With HSE12s+SOC, we obtain for Ti incorporated on the Nb sublattice (TiNb) (3-fold site) in NbN [P-62m] (1 in 18) a density of states within about 0.4 eV of the Fermi energy of 0.081 states/eV per atom.

With BEEF-vdW, we obtain for the neutral Cu vacancy (VCu) in CaLaCuSSe2 [Cmcm] (36-atom cell, from the pure elements) (remark: doubtful: it includes the strain energy of another functional's geometry) a formation energy of 0.91 eV.

Calculations on the (010) surface of CuNbO3 [P-1] (9.0 Å film) with r2SCAN meta-GGA yield an ionization potential (IP) of 5.34 eV.

With DFT (PBEsol), we obtain for Sn2Ge9Si5 [Cm] a density of states within about 0.4 eV of the Fermi energy of 0.100 states/eV per atom.

With DFT-LDA, we obtain for a (110)-oriented slab of HfIrSn (about 9 Å thick, with Ru for the outermost Ir) a work function φ of 4.29 eV.

With vdW-DF2, we obtain for the Ac4CoCl5(100) surface [Immm] (6.0 Å film) a work function φ of 3.12 eV.

With HSE06 hybrid DFT, we obtain for Cu incorporated on the Al sublattice (CuAl) (site 5 of 7) in WAl4 [P1] (1 in 24) a density of states within about 0.4 eV of the Fermi energy of 0.225 states/eV per atom.

With MS-PBEl, we obtain for Ag2CdSiTe4 [I-42m] an electron effective mass of 0.08 mₑ.

With PET-MAD-S 1.6 (machine-learned potential), we obtain for the Cd6SSe4Te(100) surface [C2] (6.5 Å film) a specific surface energy of 0.40 J/m².

With MS1, we obtain for the NbPtAu(001) surface [Cmcm] (11.6 Å film) (remark: doubtful: it includes the strain energy of another functional's geometry) a specific surface energy of 2.12 J/m².

Calculations on Zr6PdIn [I4/mmm] with PET-OMat-S (machine-learned potential) yield a lowest zone-center optical phonon frequency (negative if imaginary) of 51.97 1/cm.

Calculations on the (001) surface of LiCl [P42/mnm] (11.8 Å film) with HSE06 hybrid DFT yield a specific surface energy of 0.24 J/m².